When interstitial O near the a-Al2O3/a-SiO2 interface (5.6 Å into the amorphous SiO2 from interface 1, bonded to 1 O + 1 Si at charge +1, bonded to 2 Si at charge -2) is calculated with HSE06 (remark: one site in one model; a metastable level; not converged with the cell's size; this method missed its lab check; includes rebonding), the vertical level above valence band of amorphous Al2O3 (charge -1 to 0) is 0.47 eV, the relaxation energy after the vertical transition (charge -1 to 0) is 3.32 eV and the mass-weighted displacement ΔQ between the charge states (0/-1) is 6.2 amu^½ Å.